PBE+D3 gives a sheet of Sb4Se5S (remark: doubtful: the cell and its end members may not have kept one structure) an energy of mixing from Sb2S3 and Sb2Se3 as such sheets of -5.944 meV/atom.